DFT results

Compound & Symmetry & Method & Result \\
\hline
SrIn2Ge2 & P-3m1 & r2SCAN & strontium 4d density of states at the Fermi energy per eV per strontium atom 0.024; indium 5s density of states at the Fermi energy per eV per indium atom 0.021; indium 5p density of states at the Fermi energy per eV per indium atom 0.024; germanium 4s density of states at the Fermi energy per eV per germanium atom 0.008; germanium 4p density of states at the Fermi energy per eV per germanium atom 0.11 \\
Hf2PdAl8 & P4/mmm & r2SCAN & hafnium 5d density of states at the Fermi energy per eV per hafnium atom 0.66; palladium 4d density of states at the Fermi energy per eV per palladium atom 0.12; aluminum 3p density of states at the Fermi energy per eV per aluminum atom 0.20 \\
Eu$_3$Cu$_8$Sn$_4$ & P6$_3$mc, No. 186 & r2SCAN & europium 5d density of states at the Fermi energy per eV per europium atom 0.51; europium 4f density of states at the Fermi energy per eV per europium atom 0.84; copper 3d density of states at the Fermi energy per eV per copper atom 0.097; tin 5s density of states at the Fermi energy per eV per tin atom 0.028; tin 5p density of states at the Fermi energy per eV per tin atom 0.49 \\
CrCo$_7$ & P$\bar{6}$m2, No. 187 & r2SCAN & chromium 3d density of states at the Fermi energy per eV per chromium atom 0.60; cobalt 3d density of states at the Fermi energy per eV per cobalt atom 0.73 \\
Sc$_6$Te$_3$SeS$_2$ & C2/m, No. 12 & r2SCAN & scandium 3d density of states at the Fermi energy per eV per scandium atom 0.69; tellurium 5s density of states at the Fermi energy per eV per tellurium atom 0.005; tellurium 5p density of states at the Fermi energy per eV per tellurium atom 0.054; selenium 4p density of states at the Fermi energy per eV per selenium atom 0.024; sulfur 3p density of states at the Fermi energy per eV per sulfur atom 0.018 \\
Ca3Mg7Sn4 & C2/m & r2SCAN & calcium 3d density of states at the Fermi energy per eV per calcium atom 0.32; tin 5s density of states at the Fermi energy per eV per tin atom 0.027; tin 5p density of states at the Fermi energy per eV per tin atom 0.43 \\
SrNi6As2 & P4/mmm & r2SCAN & strontium 4d density of states at the Fermi energy per eV per strontium atom 0.22; nickel 3d density of states at the Fermi energy per eV per nickel atom 0.87; arsenic 4s density of states at the Fermi energy per eV per arsenic atom 0.031; arsenic 4p density of states at the Fermi energy per eV per arsenic atom 0.44 \\
Ca$_2$RhGe$_2$ & P4/mbm, No. 127 & r2SCAN & calcium 3d density of states at the Fermi energy per eV per calcium atom 0.23; rhodium 4d density of states at the Fermi energy per eV per rhodium atom 0.53; germanium 4s density of states at the Fermi energy per eV per germanium atom 0.002; germanium 4p density of states at the Fermi energy per eV per germanium atom 0.32 \\
Cr$_5$MnIr$_6$ & Immm, No. 71 & r2SCAN & chromium 3d density of states at the Fermi energy per eV per chromium atom 1.12; manganese 3d density of states at the Fermi energy per eV per manganese atom 0.60; iridium 5d density of states at the Fermi energy per eV per iridium atom 0.82 \\
Pd$_6$Cu$_5$Sb & Cmmm, No. 65 & r2SCAN & palladium 4d density of states at the Fermi energy per eV per palladium atom 0.21; copper 3d density of states at the Fermi energy per eV per copper atom 0.14; antimony 5s density of states at the Fermi energy per eV per antimony atom 0.082; antimony 5p density of states at the Fermi energy per eV per antimony atom 0.46 \\
Ho$_5$In$_3$ & I4/mcm, No. 140 & r2SCAN & holmium 5d density of states at the Fermi energy per eV per holmium atom 0.83; indium 5s density of states at the Fermi energy per eV per indium atom 0.023; indium 5p density of states at the Fermi energy per eV per indium atom 0.28 \\
RuAuSb$_6$ & C2/m, No. 12 & r²SCAN+rVV10 & ruthenium 4d density of states at the Fermi energy per eV per ruthenium atom 0.62; gold 5d density of states at the Fermi energy per eV per gold atom 0.30; antimony 5s density of states at the Fermi energy per eV per antimony atom 0.074; antimony 5p density of states at the Fermi energy per eV per antimony atom 0.33 \\